Computed values

Q: What does WC give for a neutral nickel vacancy (V_Ni) (site 1 of 2) in monoclinic Ni2CuAl3 (space group P21/m, No. 11) (24-atom cell, chemical potentials of the pure elements) (remark: doubtful: it includes the strain energy of another functional's geometry)?
A: The defect formation energy is 1.38 eV.

Q: What does DFT (PBEsol) give for a neutral Hf vacancy (14-fold site) in Hf6VSb2 (space group P31m) (27-atom cell, from the pure elements)?
A: The defect formation energy is 1.15 eV.

Q: What does DFT-LDA give for a neutral Cd vacancy (site 4 of 6) in Cd3HgS4 (space group P1) (32-atom cell, from the pure elements) (remark: doubtful: it includes the strain energy of another functional's geometry)?
A: The defect formation energy is 4.19 eV.

Q: What does PET-MAD-S 1.6 (machine-learned potential) give for a neutral S vacancy (site 1 of 4) in Cd3S2Te (space group Cm) (36-atom cell, from the pure elements)?
A: The defect formation energy is 3.08 eV.

Task: estimate the r2SCAN meta-GGA result for a neutral cadmium vacancy (V_Cd) in cubic ordered Mg0.75Cd0.25Se (space group P-43m, No. 215) (32-atom cell, chemical potentials of the pure elements).
Answer: defect formation energy 4.37 eV

Q: What does DFT (PBEsol) give for a neutral In interstitial in In6AlAs5Sb2 (space group P1) (28-atom cell, from the pure elements) (remark: doubtful)?
A: The defect formation energy is 2.17 eV.

Q: What does DFT (PBEsol) give for a neutral Cl vacancy (2-fold site) in PbCdOCl2 (space group P21/c) (40-atom cell, from the pure elements)?
A: The defect formation energy is 3.25 eV.

Task: estimate the DFT-LDA result for a neutral Al vacancy (next to 8 Pt) in RuRhPt2Al4 (space group P4mm) (32-atom cell, from the pure elements) (remark: doubtful: it includes the strain energy of another functional's geometry).
Answer: defect formation energy 1.95 eV